| Crystal | Symmetry | Theory | Result | experiment |
|---|---|---|---|---|
| LiAcMo3O8 | P3m1 | r2SCAN+U | volumetric mass density 6.50 g cm⁻³; E_compound − E_competing phases 126 meV/atom | - |
| AlZnAsTe | R3m | r2SCAN+rVV10 | volumetric mass density 4.85 g cm⁻³; cohesive energy per atom 3.27 eV per atom | - |
| K2NbO4H | Cm | r2SCAN meta-GGA | volumetric mass density 3.63 g cm⁻³; cohesive energy per atom 4.99 eV per atom | - |
| Zr3ReIn2 intermetallic | P4/mmm | r2SCAN meta-GGA | volumetric mass density 9.14 g cm⁻³; electronic density of states at the Fermi level N(EF) 0.447 per eV per atom | - |
| Au2Zn2Sn intermetallic | I4/mmm | r2SCAN meta-GGA | volumetric mass density 11.41 g cm⁻³; E_compound − E_competing phases 58 meV/atom; cohesive energy per atom 2.74 eV per atom; electronic density of states at the Fermi level N(EF) 0.28 per eV per atom | - |
| HoTl4In5 intermetallic | Cmmm | r2SCAN meta-GGA | volumetric mass density 9.39 g cm⁻³; E_compound − E_competing phases 36 meV/atom; electronic density of states at the Fermi level N(EF) 0.37 per eV per atom | - |
| LiNbO3-type zinc tin trioxide | - | r2SCAN+rVV10 | volumetric mass density 6.91 g cm⁻³; E_compound − E_competing phases 23 meV/atom; cohesive energy per atom 4.55 eV per atom | - |
| magnesium difluoride | C2/m | r2SCAN+rVV10 | volumetric mass density 2.64 g cm⁻³; E_compound − E_competing phases 55 meV/atom; cohesive energy per atom 5.01 eV per atom; electronic density of states at the Fermi level N(EF) 0.00 per eV per atom | MgF2 (P42/mnm): cohesive energy = 336.82 kcal/mol, or 4.8686 eV per atom (single crystal, atomization enthalpy at 298.15 K); MgF2 (sellaite, P42/mnm): density = 3.177 g/cm³ (X-ray) |
| SrBiI (strontium bismuth iodide) | P4/nmm | DFT (PBEsol) | volumetric mass density 6.85 g cm⁻³; electronic density of states at the Fermi level N(EF) 0.19 per eV per atom | - |
| ZrIr3B4 (zirconium iridium boride) | P63/m | r2SCAN+rVV10 | volumetric mass density 13.53 g cm⁻³; E_compound − E_competing phases 1 meV/atom; cohesive energy per atom 7.32 eV per atom; electronic density of states at the Fermi level N(EF) 0.32 per eV per atom | - |
| Pt3PbBi2 intermetallic | R-3m | r2SCAN+rVV10 | volumetric mass density 13.18 g cm⁻³; cohesive energy per atom 4.39 eV per atom; electronic density of states at the Fermi level N(EF) 0.523 per eV per atom | - |
| ThSiS | I4/mmm | r2SCAN meta-GGA | volumetric mass density 7.37 g cm⁻³; E_compound − E_competing phases -30 meV/atom; cohesive energy per atom 6.02 eV per atom; electronic density of states at the Fermi level N(EF) 0.16 per eV per atom | ThSiS (tetragonal, P4/nmm): density = 7.37 g/cm³ (powder, experimental density) |
| yttrium monotelluride | P63/mmc | r2SCAN+rVV10 | volumetric mass density 6.13 g cm⁻³; cohesive energy per atom 4.98 eV per atom; electronic density of states at the Fermi level N(EF) 0.629 per eV per atom | - |
| WSiSe4 | Pca21 | r2SCAN+rVV10 | volumetric mass density 5.48 g cm⁻³; E_compound − E_competing phases 32 meV/atom; cohesive energy per atom 4.53 eV per atom | - |
| BBN | I4/mmm | r2SCAN meta-GGA | volumetric mass density 7.67 g cm⁻³; E_compound − E_competing phases 21 meV/atom; cohesive energy per atom 5.67 eV per atom | - |
| TbSc4S5 (terbium scandium sulfide) | C2/m | r2SCAN meta-GGA | volumetric mass density 4.50 g cm⁻³; E_compound − E_competing phases 26 meV/atom; electronic density of states at the Fermi level N(EF) 0.48 per eV per atom | - |